First-principles data

HfSnSe2Te2 (C2/m), (100) surface, 18.6 Å film | HSE06 | work function: 5.4 eV
Fe5Sn (P-3m1), (10-10) facet, 10.6 Å thick film | HSE06 | work function: 3.6 eV